[r2SCAN] ThSi2-type YSi2 in I41/amd: plasma frequency = 5.55 eV, rms Fermi velocity = 7.44 ×10⁵ m/s, resistivity times mean free path = 12.5 ×10⁻¹⁶ Ω m², lowest plasma frequency = 5.14 eV, highest plasma frequency = 6.30 eV, resistivity times mean free path along best axis = 10.4 ×10⁻¹⁶ Ω m²
[r2SCAN] Zn7Al3 intermetallic in C2/m, no. 12: plasma frequency = 10.46 eV, rms Fermi velocity = 14.9 ×10⁵ m/s, resistivity times mean free path = 7.00 ×10⁻¹⁶ Ω m², lowest plasma frequency = 10.08 eV, highest plasma frequency = 10.77 eV, resistivity times mean free path along best axis = 6.61 ×10⁻¹⁶ Ω m²
[r2SCAN] zirconium gallium oxide (Zr3GaO) in Cmcm, no. 63: plasma frequency = 3.35 eV, rms Fermi velocity = 3.86 ×10⁵ m/s, resistivity times mean free path = 18.1 ×10⁻¹⁶ Ω m², lowest plasma frequency = 1.83 eV, highest plasma frequency = 4.75 eV, resistivity times mean free path along best axis = 9.52 ×10⁻¹⁶ Ω m²
[r2SCAN] palladium zinc sulfide (Pd8Zn2S) in Immm, no. 71: plasma frequency = 3.67 eV, rms Fermi velocity = 4.50 ×10⁵ m/s, resistivity times mean free path = 17.4 ×10⁻¹⁶ Ω m², lowest plasma frequency = 3.51 eV, highest plasma frequency = 3.93 eV, resistivity times mean free path along best axis = 16.2 ×10⁻¹⁶ Ω m²